Simulation summary

When a gallium vacancy near the interface of an Al₂O₃ layer on the Ga-terminated GaAs(001) surface (9.0 Å into the GaAs from interface 2, the lower cation-terminated (001) face of GaAs against Al2O3, at a site bonded to 4 As) is calculated with HISS (remark: one site in one model; a metastable level in HSE06; the same calculation in HSE06 missed its lab check), the transition level above valence band of GaAs (-1/-2) is 0.59 eV.
We ran r²SCAN on interstitial H near the pseudomorphic Al₀.₂₅Ga₀.₇₅As/GaAs(001) interface (2.8 Å into the Al0.25Ga0.75As from interface 1, bonded to 1 As + 1 Ga at charge +1, bonded to 1 Al at charge -1) (remark: one site in one model; its depth differs with its charge; the same calculation in HSE06 missed its lab check) and found that its transition level above valence band of GaAs (+1/-1) is 0.45 eV.